Q: What does DFT (PBE) give for the V-Al-Sn compound V<sub>12</sub>AlSn<sub>3</sub> (Pmmm, No. 47)?
A: The maximum site-projected spin moment is 0.000 μ_B.

Task: estimate the DFT (r2SCAN) result for NbZr<sub>2</sub>TiO<sub>8</sub> (niobium zirconium titanium oxide) (P-4m2, No. 115).
Answer: maximum site-projected spin moment 0.429 μ_B

Q: What does DFT (PBE) give for Mn<sub>4</sub>SeTe<sub>3</sub> (P4mm, No. 99) ((001) plane strained biaxially by -0.5%)?
A: The maximum site-projected spin moment is 3.572 μ_B.

Task: estimate the DFT (PBE) result for TaCo2As (I41/amd).
Answer: maximum site-projected spin moment 1.360 μ_B

Q: What does PBE+D3(BJ) give for VCl<sub>2</sub>Br<sub>2</sub> (Cm, No. 8) (under 3 GPa pressure)?
A: The maximum site-projected spin moment is 1.114 μ_B.

Task: estimate the WC result for CrFeAs<sub>2</sub> (chromium iron arsenide) (Pmc2<sub>1</sub>, No. 26).
Answer: maximum site-projected spin moment 1.204 μ_B

Q: What does PBE+U give for K2LiMn3F12 (C2/m)?
A: The maximum site-projected spin moment is 3.830 μ_B.

Task: estimate the DFT (r2SCAN) result for Na<sub>5</sub>FeF<sub>8</sub> (sodium iron fluoride) (R-3m, No. 166).
Answer: maximum site-projected spin moment 4.290 μ_B

Task: estimate the DFT (PBE) result for LaYCo<sub>8</sub>B<sub>2</sub> (lanthanum yttrium cobalt boride) (P6/mmm, No. 191).
Answer: maximum site-projected spin moment 1.600 μ_B

Q: What does hybrid DFT (HSE06) give for NaFeO<sub>2</sub> (sodium iron oxide) (C2/m, No. 12) ((100) plane strained biaxially by +1%)?
A: The maximum site-projected spin moment is 4.204 μ_B.
As measured, unstrained NaFeO2 (β, Pna21) has an ordered moment of 4.2 μB (for Fe, 290 K).

Q: What does PBE+U give for Sr<sub>2</sub>V<sub>3</sub>O<sub>9</sub> (strontium vanadium oxide) (Cc, No. 9)?
A: The maximum site-projected spin moment is 1.030 μ_B.

Task: estimate the PBE+U result for K<sub>4</sub>Mn<sub>3</sub>ZnF<sub>12</sub> (potassium manganese zinc fluoride) (Im-3m, No. 229).
Answer: maximum site-projected spin moment 4.670 μ_B

Q: What does PBE+U give for MnNiAs<sub>2</sub>O<sub>6</sub> (C2/c, No. 15)?
A: The maximum site-projected spin moment is 3.280 μ_B.

Task: estimate the PBE+D3(BJ) result for W2TaReS8 (P-6m2) (remark: doubtful).
Answer: maximum site-projected spin moment 0.412 μ_B

Q: What does DFT (r2SCAN) give for Li<sub>2</sub>Mn<sub>2</sub>Ge<sub>2</sub>O<sub>7</sub> (Ama2, No. 40)?
A: The maximum site-projected spin moment is 4.470 μ_B.

Task: estimate the PBE+U result for FePO<sub>3</sub> (R3m, No. 160) ((0001) plane strained biaxially by -1.5%).
Answer: maximum site-projected spin moment 4.081 μ_B